DFT results

According to r²SCAN, hexagonal TbPtIn (P-62m, hexagonal) has a K$_{0}$ of 111 GPa.
According to r²SCAN, NaNbO3 (P-1) has a K$_{0}$ of 27 GPa. Measurements on NaNbO3 (Pbcm) find a bulk modulus of 157.5 GPa (298 K).
At the r²SCAN+rVV10 level, tetragonal Ag(BF$_{4}$)F (P4/n, tetragonal) shows a K$_{0}$ of 44 GPa.
At the r²SCAN level, Cd4Fe6Te13 (I-43m) shows a K$_{0}$ of 33 GPa.
According to r²SCAN, hexagonal NiPd$_{3}$ (P6$_{3}$/mmc, hexagonal) has a K$_{0}$ of 176 GPa.
According to r²SCAN+rVV10, half-Heusler HfOsTe has a K$_{0}$ of 172 GPa.
According to r²SCAN, orthorhombic WRh (Pmma, orthorhombic) has a K$_{0}$ of 314 GPa.
According to r²SCAN, triclinic Be$_{4}$AlO$_{4}$N (P1, triclinic) has a K$_{0}$ of 206 GPa.
According to r²SCAN+rVV10, monoclinic TlBaF$_{5}$ (C2/c, monoclinic) has a K$_{0}$ of 83 GPa.
At the r²SCAN+U level, rhombohedral Fe$_{2}$W$_{2}$O$_{9}$ (R-3c, rhombohedral) shows a K$_{0}$ of 191 GPa.
At the GGA-PBEsol level, ScNi2Pd4 (Cmmm) shows a K$_{0}$ of 184 GPa.
At the r²SCAN level, monoclinic Sc$_{2}$Mn$_{3}$Co (C2/m, monoclinic) shows a K$_{0}$ of 84 GPa.
According to r²SCAN, tetragonal Li$_{2}$BaMn$_{4}$N$_{4}$ (I4/mmm, tetragonal) has a K$_{0}$ of 95 GPa.
At the r²SCAN+rVV10 level, Tl2SiF6 (Fm-3m) shows a K$_{0}$ of 27 GPa.
According to r²SCAN+U, Li2Mn3GeO6 (P-31m) has a K$_{0}$ of 111 GPa.
At the r²SCAN level, orthorhombic ReRuOsIr (Amm2, orthorhombic) shows a K$_{0}$ of 395 GPa.
At the r²SCAN+rVV10 level, MgAl2Se4 (Cmmm) shows a K$_{0}$ of 60 GPa.
According to r²SCAN+rVV10, B24C3O2 (Cm) has a K$_{0}$ of 243 GPa.
At the r²SCAN level, orthorhombic Ni$_{2}$Pt$_{3}$ (Immm, orthorhombic) shows a K$_{0}$ of 235 GPa.
According to r²SCAN, orthorhombic NbMnAs (Pnma, orthorhombic) has a K$_{0}$ of 156 GPa.
According to r²SCAN+U, monoclinic NbMo$_{2}$O$_{6}$ (Pc, monoclinic) has a K$_{0}$ of 222 GPa.
At the GGA-PBEsol level, tetragonal ThCo$_{2}$Si$_{2}$ (I4/mmm, tetragonal) shows a K$_{0}$ of 166 GPa.
At the r²SCAN+U level, rhombohedral CsOs$_{3}$W$_{2}$O$_{14}$ (R-3m, rhombohedral) shows a K$_{0}$ of 37 GPa.
At the r²SCAN+rVV10 level, Sn2(PO4)Cl (P21) shows a K$_{0}$ of 21 GPa.
According to r²SCAN+rVV10, cubic Li$_{8}$TeCl$_{6}$ (Fm-3m, cubic) has a K$_{0}$ of 23 GPa.
According to r²SCAN, tetragonal Mg$_{2}$Os$_{2}$O$_{7}$ (I4$_{1}$22, tetragonal) has a K$_{0}$ of 163 GPa.
According to r²SCAN, monoclinic AgSbSe (P2$_{1}$/c, monoclinic) has a K$_{0}$ of 40 GPa.
According to r²SCAN, tetragonal IrTaO$_{4}$ (I4$_{1}$md, tetragonal) has a K$_{0}$ of 265 GPa.
At the r²SCAN level, orthorhombic K$_{2}$CoO$_{3}$ (Cmcm, orthorhombic) shows a K$_{0}$ of 42 GPa.
According to r²SCAN, tetragonal Sc$_{2}$WCoOs$_{4}$B$_{2}$ (P4/mmm, tetragonal) has a K$_{0}$ of 231 GPa.
According to GGA-PBEsol, tetragonal Fe$_{3}$Al$_{2}$ (I4, tetragonal) has a K$_{0}$ of 137 GPa.
At the GGA-PBEsol level, cubic Ti$_{12}$Mn$_{12}$N$_{5}$ (F-43m, cubic) shows a K$_{0}$ of 227 GPa.